We ran PBEsol on Ba2SrNSb in P4/mmm, #123 (in the Ba2SrNBi lattice) (remark: without LO-TO splitting) and found that its highest zone-center phonon frequency is 135 cm⁻¹.
We ran r2SCAN on orthorhombic Cu2GeSe3 in Imm2 (+1% biaxial strain in the (001) plane) (remark: without LO-TO splitting) and found that its highest zone-center phonon frequency is 265 cm⁻¹.
When Sr2ZnTe2F2 in P-4m2, #115 ((100) plane strained biaxially by +3.6%) is calculated with r2SCAN (remark: without LO-TO splitting), the highest zone-center phonon frequency is 269 cm⁻¹.
We ran PBEsol on Ga3NSb2 in I-4m2, #119 (remark: without LO-TO splitting) and found that its highest zone-center phonon frequency is 362 cm⁻¹.
When In3GaAsPSb2 in Cm, #8 ((001) plane strained biaxially by -1%) is calculated with r2SCAN (remark: without LO-TO splitting), the highest zone-center phonon frequency is 337 cm⁻¹.
When orthorhombic PtSi in Pnma, #62 is calculated with HISS (remark: without LO-TO splitting), the highest zone-center phonon frequency is 426 cm⁻¹.
When BaAg2Sn2 in I4/mmm is calculated with HSE06 (remark: without LO-TO splitting), the highest zone-center phonon frequency is 159 cm⁻¹.
We ran PET-MAD-S 1.6 (machine-learned potential) on In3GaSbPAs2 in Cm, #8 (remark: without LO-TO splitting) and found that its highest zone-center phonon frequency is 308 cm⁻¹.